Calculated properties

formula	case	method	remark	shortest Ru–O distance between the molecule and an inhibitor (Ru in the molecule, O in the inhibitor) [Å]	height of the precursor Ru atom above the topmost heavy atom of the undisturbed layer [Å]	q_Bader of the adsorbed molecule [e]
amorphous SiO2 with 4.1 OH per nm²	RuO4 adsorbed on a full inhibitor layer of pivalic acid (bound by tBuCOOH + OH* → C5H9O2* + H2O; 2.8 per nm²), 1.45 nm² cell	r2SCAN+rVV10	one patch of a glass that a learned potential made; the slab has a lower form	3.32	-2.0	-0.06
amorphous Si3N4 with surface densities of 4.3 NH2 and 4.3 NH per nm²	RuO4 adsorbed on a full inhibitor layer of butanoic acid (bound by nPrCOOH + NH2* → C4H7O2* + NH3; 4.3 per nm²), 1.16 nm² cell	r2SCAN+rVV10	one patch of a glass that a learned potential made; the slab has a lower form	3.20	-0.9	-0.11